First-principles data

With optB88-vdW//rev-vdW-DF2, we obtain for the reaction cyclo[C(CO)CCHCHCH]* → cyclo[CCCHCHCH]* + CO* on Pt(111) (remark: the same calculation in rev-vdW-DF2 missed its lab check) an ETS − EIS, with the adsorbed reactant as initial state of 0.95 eV.
Calculations on vacancy-mediated migration of Ni in ZrSi₂ (space group Cmcm) (on Zr's site, paired with a Zr vacancy, axes c < a < b, rich limits from the pure elements or spontaneous vacancy formation, competing phases ignored) with RPBE on r²SCAN geometries (remark: the same calculation in r2SCAN missed its lab check; diffusion in real samples may be far faster) yield an activation energy for diffusion including vacancy formation in the zirconium-rich limit of 6.20 eV and an activation energy for diffusion including vacancy formation in the silicon-rich limit of 4.54 eV.
With r2SCAN meta-GGA, we obtain for interstitial S diffusion in anatase TiO₂ (space group I4₁/amd) (path: the lowest for long-range travel, charge +2) (remark: not checked against measurements) a ΔP_min, lowest principal value of the transition-state elastic dipole tensor less the orientational average of the ground-state one (P > 0 for expansion) of -2.6 eV, a second-largest eigenvalue of the migration dipole tensor P_sad − ⟨Pgs⟩, ground state averaged over its orientations, positive sign for dilation of 3.2 eV and a largest principal value of the saddle-point elastic dipole tensor relative to the orientationally averaged ground-state dipole tensor (positive for lattice expansion) of 6.8 eV.
With PBEsol ΔSCF on r²SCAN+rVV10 geometries, we obtain for an O atom (in a molecule with no bond to the surface; bonded to H and C; accepting an H bond from N, donating an H bond to N) of intact adsorbed tBuCOOH on NH₂- and NH-covered beta-phase Si₃N₄(0001) (6.0 and 6.0 per nm², respectively) (areal coverage of 0.67 per square nanometer) (remark: not checked against measurements) a core-level O 1s binding-energy shift (relative to O bonded to H and C in gaseous tBuCOOH) of -3.21 eV.